At the r²SCAN+rVV10 level, K3U2VTe6 in C2/m shows a mean Bader basin volume (K) of 22.3 Å³, a mean Bader basin volume (U) of 23.6 Å³, a mean Bader basin volume (V) of 14.6 Å³ and a mean Bader basin volume (Te) of 47.1 Å³.

According to r2SCAN meta-GGA, tetragonal LaFeCoAs₂ in I4̄m2 has a mean Bader basin volume (La) of 22.3 Å³, a mean Bader basin volume (Fe) of 12.4 Å³, a mean Bader basin volume (Co) of 13.0 Å³ and a mean Bader basin volume (As) of 21.9 Å³.